Simulation summary

Formula; System; Theory; Remark; ¹⁷O C_Q [MHz]
amorphous InGaZnO4 of low density (5.24 g/cm³); "O atom (bonded to 1 In and 2 Zn; 3.18 Å from the defect) at an O vacancy holding two H (charge 0; as two H on metals; the missing O was bonded to 2 In and 2 Zn; nearest metals Zn at 2.1 Å, In at 2.2 Å, Zn at 2.6 Å, In at 3.2 Å and Ga at 3.4 Å)"; LAK on r²SCAN geometries; "such values missed their lab check; a learned potential made the glass; includes a lasting rearrangement of the glass"; 4.16